Calculated properties

With r2SCAN, we obtain for tungsten substituting for nickel in cubic nickel disilicide in Fm-3m (remark: not checked against measurements) a solution energy of W relative to bulk W and bulk Ni of 2.10 eV.
Calculations on S bound to the N vacancy in orthorhombic molybdenum mononitride in Pnma (S with 6 Mo and 6 N neighbors, including N vacancy formation, chemical potentials from gaseous S2 for S and the pure element for N) with RPBE on rescaled r2SCAN geometries (remark: not checked against measurements; the defect's cell may have distorted, which slightly raises its energy) yield an energy of solution ΔE_sol (ZPE not included) of 1.25 eV and an energy of solution corrected for zero-point vibrations using r2SCAN frequencies of 1.31 eV.
Calculations on an interstitial lithium atom in trigonal ditungsten carbide in P-31m with PBEsol on r2SCAN geometries (remark: not checked against measurements) yield a solution energy of Li relative to bulk Li of 2.72 eV.
With PBEsol on r2SCAN geometries, we obtain for interstitial Rh in RuSi in Pm-3m (remark: not checked against measurements) a solution energy of Rh relative to bulk Rh of 6.93 eV.
With RPBE on r2SCAN geometries, we obtain for sodium substituting for scandium in cubic ScAl in Pm-3m (chemical potentials bounded by the elemental phases or spontaneous vacancy formation, competing compounds not considered) (remark: not checked against measurements) a Na impurity formation energy in the Sc-rich limit, referenced to bulk Na of 1.47 eV and a Na impurity formation energy in the Al-rich limit, referenced to bulk Na of 0.61 eV.
With PBEsol on r2SCAN geometries, we obtain for palladium substituting for silicon in orthorhombic titanium disilicide in Cmcm (most stable of the symmetry-inequivalent sites, chemical-potential limits from the pure elements or the onset of spontaneous vacancies, other compounds neglected) (remark: not checked against measurements) a Pd impurity formation energy in the Ti-rich limit, referenced to bulk Pd of -1.54 eV and a Pd impurity formation energy in the Si-rich limit, referenced to bulk Pd of -0.54 eV.
With PBE0-D3(BJ) on r2SCAN+rVV10 geometries, we obtain for one N2 molecule in amorphous GeSe (at one cell's lowest site, centred 2.87 Å from the nearest atom of the undisturbed glass, closest contact N to Ge 3.07 Å) (remark: not checked against measurements; a learned potential made the glass) an E_sol (vs. free gas, < 0 if bound) of 0.23 eV.
With r2SCAN, we obtain for Cl bound to the Al vacancy in tetragonal TiAlN2 in I4_1/amd (Cl coordinated by 6 N, 3 Ti and 1 Al, one Ti atom moved onto a site of Al, vacancy formation energy included, Cl supplied by HCl releasing H2, removed Al referenced to elemental Al) (remark: not checked against measurements) an energy of solution ΔE_sol (ZPE not included) of 7.85 eV and a ZPE-corrected solution energy of 7.87 eV.
With PBEsol on r2SCAN geometries, we obtain for an interstitial Ni in fluorinated silica glass (SiOF) containing 7% F (charge state 0, averaged over the lowest-energy site in each cell) (remark: not checked against measurements; the glass is a bond-switching model) a solution energy relative to bulk Ni of 3.46 eV and a solution energy relative to a free nickel atom of -2.00 eV.
Calculations on palladium substituting for nitrogen in hexagonal tantalum nitride in P-6m2 (chemical potentials bounded by the elemental phases or spontaneous vacancy formation, competing compounds not considered) with r2SCAN (remark: not checked against measurements) yield a Pd impurity formation energy in the Ta-rich limit, referenced to bulk Pd of 7.66 eV and a Pd impurity formation energy in the N-rich limit, referenced to bulk Pd of 10.31 eV.
Calculations on S bound to the C vacancy in hexagonal tungsten carbide in P-6m2 (6 W and 8 C around S, counting C vacancy formation relative to pure C, S supplied by H2S with loss of H2) with r2SCAN (remark: not checked against measurements) yield an energy of solution ΔE_sol (ZPE not included) of 1.03 eV and a ZPE-corrected solution energy of 0.99 eV.
With PBEsol on r2SCAN geometries, we obtain for ruthenium substituting for molybdenum in cubic trimolybdenum silicide in Pm-3n (remark: not checked against measurements) a solution energy of Ru relative to bulk Ru and bulk Mo of 0.58 eV.
Calculations on an extra Ni atom in amorphous ZrSiO4 (charge 0, mean over cells' lowest sites) with r2SCAN (remark: not checked against measurements; a learned potential made the glass) yield a solution energy relative to bulk Ni of 1.63 eV and a solution energy relative to a free nickel atom of -2.96 eV.
With r2SCAN+rVV10 on rescaled r2SCAN geometries, we obtain for F bound to the C vacancy in hexagonal Ti2AlC in P6_3/mmc (C vacancy creation plus F insertion beside 6 Ti, chemical potentials set by F2 gas and pure carbon) (remark: not checked against measurements) an energy of solution ΔE_sol (ZPE not included) of -1.37 eV and an energy of solution corrected for zero-point vibrations using r2SCAN frequencies of -1.35 eV.
Calculations on Cl bound to the C vacancy in cubic hafnium carbide in Fm-3m (C vacancy creation plus Cl insertion beside 6 Hf, chemical potentials set by Cl2 gas and pure carbon) with r2SCAN (remark: not checked against measurements) yield an energy of solution ΔE_sol (ZPE not included) of 0.32 eV and a ZPE-corrected solution energy of 0.37 eV.
With RPBE on rescaled r2SCAN geometries, we obtain for N trapped at a vacancy of Ni in Ni2Al3 in P-3m1 (N next to 4 Al, including the vacancy's formation, N taken from N2 gas, removed Ni referred to the pure element) (remark: not checked against measurements) an energy of solution ΔE_sol (ZPE not included) of 1.88 eV and an energy of solution corrected for zero-point vibrations using r2SCAN frequencies of 1.89 eV.